Calculated properties

Task: estimate the r2SCAN result for Mg4Ir7As6 in Im-3m.
Answer: bulk modulus 174 GPa